Computed values

HISS run on missing oxygen atom near the interface of o-HfO2(100) on a-SiO2, 3.3 Å into the amorphous SiO2 from interface 2, at a site bonded to 2 Si (remark: one site in one model; the same calculation in HSE06 missed its lab check) finished: ε(+2/0) − E_VBM (orthorhombic HfO2) = 2.15 eV